## cubic magnesium oxide MgO (Fm-3m, no. 225), Ti_Mg-V_O pair, charge -1, spin 3/2, about C4v symmetry, nucleus: Mg with 5 O at 2.11 to 2.15 Å, 2.81 Å from the atom with the most spin, mean of 4 alike
HSE06 results
remark: the isotropic part lacks core polarization
²⁵Mg Fermi contact term a_iso: -7.63 MHz
b(²⁵Mg) = (A∥ − a)/2: -0.66 MHz

## 3C-SiC (F-43m), Mg on Si's site, 3C polytype, charge -1, spin 1/2, about C3v symmetry, nucleus: Mg with 4 C at 2.06 to 2.20 Å, part of the defect, 2.2 Å from the atom with the most spin
PBEsol on HSE06 geometries results
remark: the isotropic part lacks core polarization
²⁵Mg Fermi contact term a_iso: 2.49 MHz
b(²⁵Mg) = (A∥ − a)/2: -2.66 MHz